DFT results

Within r²SCAN, K₂Cu₂(SO₄)₃ (#19) is found to have a hole mass (along a) of 1.4 m_e. Ba₇Ti₂Ta₄O₂₁ (#166) was studied in r²SCAN, where its hole mass (in the ab plane) equals 1.9 m_e and its hole mass (along c) equals 23 m_e. KSnSb (#186) was studied in r2SCAN+rVV10, where its hole mass (in the ab plane) equals 1.2 m_e and its hole mass (along c) equals 0.14 m_e. Within r2SCAN+rVV10, Tl₃Sr₂PaS₆ (#12) is found to have a hole mass (at 8° from the normal to the ab plane) of 0.41 m_e, a hole mass (at 8° from a) of 1.0 m_e and a hole mass (along b) of 1.1 m_e. Within r2SCAN+rVV10, BiMgInCl₆ (#163) is found to have a hole mass (in the ab plane) of 1.6 m_e and a hole mass (along c) of 0.71 m_e. Within r2SCAN+rVV10, Rb₃GaS₃ (#12) is found to have a hole mass (at 8° from [101]) of 3.8 m_e, a hole mass (along b) of 8.7 m_e and a hole mass (at 16° from [10−1]) of 15 m_e. SrZr(BO₃)₂ (#148) was studied in r²SCAN, where its hole mass (in the ab plane) equals 1.9 m_e and its hole mass (along c) equals 4.4 m_e. Within r2SCAN+rVV10, RbMgInP₂ (#12) is found to have a hole mass (along b) of 0.62 m_e, a hole mass (at 7° from a) of 1.1 m_e and a hole mass (at 7° from the normal to the ab plane) of 6.5 m_e. Within r²SCAN, SrVSbO6 (P-31c) is found to have a hole mass (in the ab plane) of 8.4 m_e and a hole mass (along c) of 7.5 m_e. Within r²SCAN, LaBi2O4Cl (P4/mmm) is found to have a hole mass (in the ab plane) of 0.98 m_e and a hole mass (along c) of 1.9 m_e. Within r2SCAN+rVV10, SbAsTe₃ (#62) is found to have a hole mass (along b) of 0.44 m_e, a hole mass (along a) of 0.50 m_e and a hole mass (along c) of 0.53 m_e. Tl₂NpSnS₄ (#10) was studied in r2SCAN+rVV10, where its hole mass (at 17° from [101]) equals 0.27 m_e, its hole mass (along b) equals 0.29 m_e and its hole mass (at 13° from [10−1]) equals 1.5 m_e. Within r2SCAN+rVV10, C₈H₁₂Br₄Se (#2) is found to have a hole mass (at 4° from the normal to the ab plane) of 6.7 m_e, a hole mass (at 13° from [110]) of 14 m_e and a hole mass (at 9° from [1−10]) of 24 m_e. C₂H₈I₃NSn (#33) was studied in r2SCAN+rVV10, where its hole mass (along a) equals 0.79 m_e, its hole mass (along c) equals 2.1 m_e and its hole mass (along b) equals 3.6 m_e. Within r2SCAN+rVV10, C₁₂H₂₈O₄P₂PtS₄ (#2) is found to have a hole mass (along a) of 4.5 m_e. Within r²SCAN, Li₄Ge₅O₁₂ (#2) is found to have a hole mass (at 15° from c) of 6.8 m_e, a hole mass (at 7° from b) of 11 m_e and a hole mass (at 12° from the normal to the bc plane) of 26 m_e.